{"compound": "Ru(0001) (clean surface)", "system": "reaction [C11H19O2]* + Ru(tmm)(CO)3 → [C11H19O2]Ru(tmm)(CO)2* + CO (Ru(tmm)(CO)3 = tricarbonyl(trimethylenemethane)ruthenium) at a full inhibitor layer of 2,2,6,6-tetramethyl-3,5-heptanedione (enol) (bound by Hthd → C11H19O2* + ½ H2; 1.9 per nm²), 1.57 nm² cell", "method": "rev-vdW-DF2//r²SCAN+rVV10", "remark": "not checked against measurements", "ΔE, separated reactants → adsorbed products [eV]": 1.49, "ΔE_rxn (separated reactants → separated products) [eV]": 1.69}